Computed values

| Compound | Case | Functional | Remark | Result |
|---|---|---|---|---|
| polar Pca2₁ ZrO₂ with cation-site fractions of 3.12% Ga and 3.12% V | fully relaxed, one Zr₃₀GaVO₆₄ special quasirandom structure (SQS), single-domain, x_1 along the long axis and x_3 along P, with P referenced to fluorite | GGA-PBEsol | not checked against measurements | d33 -2.2 pm/V; d31 -6.1 pm/V; d32 -3.1 pm/V; d15 -6.6 pm/V; d24 12.2 pm/V; effective piezoelectric coefficient d33,f of a clamped film along c -4.86 pm/V |
| polar orthorhombic (Pca21) Hf₀.₅Zr₀.₅O₂ with La on 3.12% of the cation sites and H on 1.56% of the anion sites | fully relaxed, one Zr₁₆Hf₁₅LaO₆₃H special quasirandom structure (SQS), single-domain, x_1 along the long axis and x_3 along P, with P referenced to fluorite | r²SCAN+rVV10 | not checked against measurements | d33 -2.5 pm/V; d31 -2.6 pm/V; d32 -2.4 pm/V; d15 -2.8 pm/V; d24 7.0 pm/V; effective piezoelectric coefficient d33,f of a clamped film along c -4.13 pm/V |
| polar orthorhombic (Pca21) Hf0.25Zr0.75O2 with Ba on 3.12% of the cation sites and compensating vacancies on 1.56% of the O sites | stress-free, one quasi-random Zr24Hf7BaO63 cell, single domain, axis 1 the long one and 3 along the polarization as counted from fluorite | HSE | not checked against measurements | d33 -1.5 pm/V; d31 -4.4 pm/V; d32 -3.1 pm/V; d15 -4.7 pm/V; d24 5.9 pm/V; effective piezoelectric coefficient d33,f of a clamped film along c -3.61 pm/V |
| polar orthorhombic (Pca21) ZrO2 with Sc on 6.25% of the cation sites and H on 3.12% of the anion sites | stress-free, one quasi-random Zr30Sc2O62H2 cell, single domain, axis 1 the long one and 3 along the polarization as counted from fluorite | GGA-PBEsol | not checked against measurements | d33 -2.2 pm/V; d31 -2.1 pm/V; d32 -3.1 pm/V; d15 -3.0 pm/V; d24 8.8 pm/V; effective piezoelectric coefficient d33,f of a clamped film along c -3.85 pm/V |
| polar Pca2₁ Hf₀.₅Zr₀.₅O₂ with cation-site fractions of 6.25% Ca and 12.5% Ta | fully relaxed, one Hf₁₃Zr₁₃Ta₄Ca₂O₆₄ special quasirandom structure (SQS), single-domain, x_1 along the long axis and x_3 along P, with P referenced to fluorite | r²SCAN+rVV10 | not checked against measurements | d33 -2.9 pm/V; d31 -3.2 pm/V; d32 -2.3 pm/V; d15 -2.1 pm/V; d24 8.7 pm/V; effective piezoelectric coefficient d33,f of a clamped film along c -4.61 pm/V |
| wurtzite ZnO with S on 8.33% of the anion sites | stress-free, Zn48O44S4 cell, single domain | r²SCAN | the same calculation in r2SCAN+rVV10 missed its lab check | d33 10.8 pm/V; d31 -5.5 pm/V; d15 -12.5 pm/V; effective piezoelectric coefficient d33,f of a clamped film along c 5.51 pm/V |
| wurtzite GaN alloyed with Li and Ta at 16.7% and 16.7% of the cation sites, respectively | σ = 0, monodomain, single SQS configuration, Ga₃₂Li₈Ta₈N₄₈ | r²SCAN+rVV10 | this method missed its lab check; functionals disagree widely | d33 8.9 pm/V; effective piezoelectric coefficient d33,f of a clamped film along c 6.05 pm/V |
| Pca2₁ Hf₀.₂₅Zr₀.₇₅O₂ with 12.5% Sc on cation sites, compensated by vacancies on 3.12% of O sites | fully relaxed, one Zr₂₁Hf₇Sc₄O₆₂ special quasirandom structure (SQS), single-domain, x_1 along the long axis and x_3 along P, with P referenced to fluorite | GGA-PBEsol | not checked against measurements; functionals disagree widely | d33 -0.2 pm/V; effective piezoelectric coefficient d33,f of a clamped film along c -0.45 pm/V |